DFT results

compound  symmetry  system  functional  remark  energy relative to the P3m1 ordering with 6% unlike pairs [meV per atom]
ordered WSe1.5Te0.5  No. 187  P3m1 ordering, 9% unlike pairs  vdW-DF-C09  doubtful: it includes the strain energy of another functional's geometry  0.980
Mo2Se3Te  P3m1  P3m1 order with 24% unlike pairs  r2SCAN meta-GGA  doubtful: it includes the strain energy of another functional's geometry  0.011